Calculated properties

Compound & Symmetry & Functional & Result \\
\hline
triclinic SbSeS5 & No. 1 & r²SCAN+rVV10 & shortest S–S distance 2.04 Å; Se–S nearest-neighbor distance 2.20 Å; Sb–S nearest-neighbor distance 2.46 Å \\
tetragonal Ag2BeSnSe4 & No. 121 & r²SCAN+rVV10 & Be–Se nearest-neighbor distance 2.26 Å; Sn–Se nearest-neighbor distance 2.57 Å; Ag–Se nearest-neighbor distance 2.63 Å \\
La2MgO2Se2 & P-4m2 & r²SCAN & La–O nearest-neighbor distance 2.37 Å; Mg–Se nearest-neighbor distance 2.60 Å \\
monoclinic Pb6S5 & No. 12 & r²SCAN+rVV10 & Pb–S nearest-neighbor distance 2.92 Å \\
cubic Laves phase LaIr2 & - & r²SCAN & shortest Ir–Ir distance 2.72 Å; La–Ir nearest-neighbor distance 3.19 Å \\
monoclinic ferric metaphosphate & No. 9 & r²SCAN+U & P–O nearest-neighbor distance 1.48 Å; Fe–O nearest-neighbor distance 1.97 Å \\
monoclinic Cu2ZrTe3 & No. 12 & r²SCAN+rVV10 & Cu–Te nearest-neighbor distance 2.58 Å; Zr–Te nearest-neighbor distance 2.76 Å \\
tetragonal lithium hexafluoroplatinate(IV) & No. 136 & r²SCAN & Pt–F nearest-neighbor distance 1.94 Å; Li–F nearest-neighbor distance 1.99 Å \\